Calculated properties

When monoclinic Ta2InLuO8 [No. 3] is calculated with PBEsol, the mean high-frequency relative permittivity is 4.836 and the zero-frequency electronic refractive index (directional average) is 2.199. When an antimony-for-tin substitution in orthorhombic lead tin fluoride (PbSnF4) [No. 20] (1 of 4 replaced) is calculated with LDA (remark: doubtful: it includes the strain energy of another functional's geometry), the substitution energy is 2.13 eV. When a two-dimensional crystal of rhombohedral ScYCl6 [No. 146] (2-layer slab) is calculated with HSE06 (remark: doubtful: the reference from which the result counts may be unsound), the electron affinity χ is 3.48 eV. We ran PBE on rhombohedral NbTaNa2O6 [No. 146] and found that its polycrystalline transverse sound velocity is 2.718 km s⁻¹ and its Debye characteristic temperature from elastic data is 380.9 K. We ran SCAN on trigonal Na3KTe2O6 [No. 147] and found that its E_form is -1.63 eV per atom. We ran MS2 on the (110) surface of Ta [Im-3m] (11.6 Å film) (remark: doubtful: it includes the strain energy of another functional's geometry) and found that its surface energy γ is 2.68 J/m^2. When Ta (Im-3m) is measured, the mean surface energy is 2.5 J/m² (at the melting point). When Mg2SnGeO4 [Pm] is calculated with PBE+D3(BJ) (remark: doubtful), the me* is 0.56 mₑ. When tetragonal Si2GeC [No. 115] is calculated with PBE, the V/N is 15.3 Å³ per atom. We ran revTPSS on a two-dimensional crystal of molybdenum ditelluride (MoTe2) and found that its valence band maximum below the vacuum level is 4.97 eV. When monoclinic Ta5Zr2C7 [No. 12] is calculated with r²SCAN+D3(BJ), the mean density of states in a window of roughly ±0.4 eV centred on EF is 0.273 states/eV per atom. When the (101) surface of BaMn2P2 [I4/mmm] (7.2 Å film) is calculated with vdW-DF-C09, the total magnetic moment per atom is 0.82 μ_B/atom. When tetragonal SnCuO2 [No. 99] is calculated with revPBE+D3(BJ), the mean density of states in a window of roughly ±0.2 eV centred on EF is 0.421 states/eV per atom. We ran HSE06@PBE on N substituting for P in Ga3PAs2 [Imm2] (1 in 5) and found that its calculated widest band gap in the vicinity of the Fermi level is 1.206 eV and its calculated energy separation between the highest filled and lowest empty states is 1.206 eV. We ran r²SCAN on Te substituting for I in CsBa2PI2 [P-6m2] (1 in 8) and found that its net μ_spin per cell is 1.001 μ_B and its largest atomic spin magnetic moment is 0.196 μ_B. We ran MACE-MPA-0+D3(BJ) (machine-learned potential) on chalcopyrite lithium indium telluride and found that its E_form is -0.58 eV per atom. When cubic Al4CdZnO8 [No. 216] is calculated with MACE-MPA-0+D3(BJ) (machine-learned potential), the Hill shear modulus is 77.17 GPa, the aggregate Young's modulus Y (VRH) is 203.7 GPa, the highest phonon frequency at q = 0 for the cell used in the calculation is 809.5 cm^-1, the E_mix (ref. ZnAl2O4 and CdAl2O4, both Fd-3m) is 10.65 meV atom⁻¹, the Poisson's ratio from the Hill-averaged bulk and shear moduli is 0.319 and the longitudinal acoustic velocity (polycrystalline average) is 7.724 km s⁻¹.